formula  symmetry  system  theory  remark  result
monoclinic SnZnO₂ (tin zinc oxide)  P2₁/m  -  PBEsol+D3(BJ)  -  lowest optical-branch frequency at the BZ center (negative for an imaginary mode) 64.29 cm-1
cubic ordered Mg₀.₇₅Zn₀.₂₅O  Pm-3m  -  SevenNet-0 (machine-learned potential)  -  lowest optical-branch frequency at the BZ center (negative for an imaginary mode) 165.9 cm-1
monoclinic PtNiCu₂ intermetallic  C2/m  -  DFT (PBE)  -  lowest optical-branch frequency at the BZ center (negative for an imaginary mode) 106.4 cm-1
half-Heusler HfNiSi  -  -  RPBE  -  lowest optical-branch frequency at the BZ center (negative for an imaginary mode) 231.1 cm-1
tetragonal Sr₂HfPbO₆ (strontium hafnium lead oxide)  P4/m  -  MACE-MPA-0 (machine-learned potential)  -  lowest optical-branch frequency at the BZ center (negative for an imaginary mode) -44.63 cm-1
YGaN2  R-3m  on the lattice of YInN2  DFT (PBE)  -  lowest optical-branch frequency at the BZ center (negative for an imaginary mode) -88.45 cm-1
trigonal Be₂BiCl (beryllium bismuth chloride)  P3m1  -  DFT-LDA  doubtful  lowest optical-branch frequency at the BZ center (negative for an imaginary mode) -186.7 cm-1
In3GaSe4  I422  -  PET-OMAD-S (machine-learned potential)  -  lowest optical-branch frequency at the BZ center (negative for an imaginary mode) -46.52 cm-1
cubic double perovskite Ba₂YNbO₆  -  +5.4% shear strain between [110] and [001]  DFT (PBEsol)  doubtful  lowest optical-branch frequency at the BZ center (negative for an imaginary mode) -107.2 cm-1
WS3  P4/nmm  -  PET-OMAD-S (machine-learned potential)  -  lowest optical-branch frequency at the BZ center (negative for an imaginary mode) -97.41 cm-1
tetragonal Sr₂H₂ClBr  P4mm  at 12 GPa  DFT (PBEsol)  -  lowest optical-branch frequency at the BZ center (negative for an imaginary mode) 109.5 cm-1; orientationally averaged electronic relative permittivity εr,∞ 4.361; orientationally averaged refractive index in the long-wavelength limit 2.088; birefringence (ne − no) 0.014
LuIn3  Pm-3m  -  PET-OMAD-S (machine-learned potential)  -  lowest optical-branch frequency at the BZ center (negative for an imaginary mode) 83.06 cm-1
RbKS3  Cmc21  -3% uniaxial strain along [001]  DFT (PBEsol)  -  lowest optical-branch frequency at the BZ center (negative for an imaginary mode) 54.13 cm-1; orientationally averaged electronic relative permittivity εr,∞ 4.305; orientationally averaged refractive index in the long-wavelength limit 2.075
cubic BaCaSn₂O₆ (barium calcium tin oxide)  Fm-3m  -  rigid-ion Morse (force field)  -  lowest optical-branch frequency at the BZ center (negative for an imaginary mode) -127.2 cm-1
tetragonal Ag₂TiMoO₆ (silver titanium molybdenum oxide)  P4/mmm  -  DFT (PBE)  -  lowest optical-branch frequency at the BZ center (negative for an imaginary mode) -229.3 cm-1
hexagonal ordered W₀.₂₅Mo₀.₇₅S₂  P-6m2  -  GFN1-xTB (tight binding)  doubtful: it relaxed to a cell whose proportions differ from the given one's by over 8%  lowest optical-branch frequency at the BZ center (negative for an imaginary mode) 13.79 cm-1